Within r²SCAN+rVV10 with HSE06 band edges, a magnesium substitutional on yttrium (Mg_{Y}) in Ba2YGaTe5 (barium yttrium gallium telluride) in Cmc21 (growth conditions giving the lowest defect formation energy) is found to have a defect formation energy at the valence band maximum (q = +1) of 0.90 eV, a defect formation energy at the valence band maximum (q = 0) of 0.92 eV and a defect formation energy at the valence band maximum (q = -1) of 1.16 eV. Within r²SCAN with HSE06 band edges, a nickel substitutional on scandium (Ni_{Sc}) in ScInS2 (scandium indium sulfide) in R-3m (remark: further charges may be stable) is found to have an ε(−1/−3) − Ev of 0.34 eV and an Ec − ε(−1/−3) of 0.49 eV.